[r2SCAN meta-GGA] BaSrBiSbO₆ in #146: Sb–O nearest-neighbor distance = 2.00 Å, Bi–O nearest-neighbor distance = 2.30 Å, Sr–O nearest-neighbor distance = 2.56 Å, Ba–O nearest-neighbor distance = 2.67 Å
[r2SCAN+rVV10] PaHBr2 in P63/mmc: average volume per atom = 23.2 Å^3/atom
[r2SCAN meta-GGA] Hf₅Fe₃ intermetallic in #123: absorption cross section per unit volume of a small sphere in water from 400 to 700 nm = 13 μm²/μm³, absorption cross section per unit volume of a small sphere in water from 700 to 1350 nm = 4.5 μm²/μm³
[r2SCAN+rVV10] Mn(SeO₄)₂ in #12: effective mass of electrons at an angle of 12° to the normal of the ab plane = 1.5 m_0, me* at 12° from a = 4.7 m_0, me*[010] = 47 m_0
[r2SCAN meta-GGA] Sr2Pd3Ag in R-3m: Bader partial charge averaged over Sr sites = 1.31 e, Bader partial charge averaged over Pd sites = -0.74 e, Bader partial charge averaged over Ag sites = -0.40 e
[HSE06 hybrid DFT] K₂ZnGe₂O₆ in #20: calculated direct gap Eg^dir = 4.80 eV, calculated band gap including spin-orbit coupling = 4.80 eV
[r2SCAN meta-GGA] TiSn₂ intermetallic in #70: average Bader volume of Ti = 12.3 Å³, average Bader volume of Sn = 27.5 Å³
[r2SCAN meta-GGA] calcium lanthanum sulfide Ca₄LaS₅ in #139: absorption cross section per unit volume of a small sphere in water from 400 to 700 nm = 3.0 μm²/μm³, absorption cross section per unit volume of a small sphere in water from 700 to 1350 nm = 19 μm²/μm³